Calculated properties

Sr4CrFeO6 in C2/m (-1.6% uniaxial deformation along [001]) was studied in r²SCAN, where its longest center-to-vertex distance in the Sr coordination polyhedron equals 2.650 Å and its average transverse strain equals 0.467 %. Within HSE06, Sr2HfPtO6 in C2/m (under 20 GPa) is found to have a longest center-to-vertex distance in the Sr coordination polyhedron of 3.149 Å and a (V − V0)/V0 of -8.490 %. Sr2Bi2O2Se3 in C2/m (biaxial ε∥ = -3%, (001) plane) was studied in HSE06, where its longest center-to-vertex distance in the Sr coordination polyhedron equals 2.509 Å and its perpendicular strain ε⊥ along the (001) normal equals 1.974 %.